crystal	symmetry	functional	remark	mixing enthalpy with respect to Fm-3m Cs3ScF6 and Fm-3m Rb3ScF6 [meV atom⁻¹]
cesium rubidium scandium fluoride Cs2RbScF6	Fm-3m, No. 225	rSCAN	doubtful: it includes the strain energy of another functional's geometry	-40.84